bare Ir(111), ordered monolayer of the alkyne C10H18 (R-C≡CH → RCC* + ½ H2, R = octyl), 4.49 molecules per nm², 2 per cell by optB88-vdW on rev-vdW-DF2 geometries (remark: not checked against measurements; noisy by about 0.05 eV) → surface work function prior to functionalisation 5.77 eV
bare Al(111) substrate, ordered monolayer of the thiol C11H24S (R-SH → RS* + ½ H2, R = undecyl), 4.84 molecules per nm², 1 per cell by BEEF-vdW on rev-vdW-DF2 geometries (remark: not checked against measurements) → surface work function prior to functionalisation 4.32 eV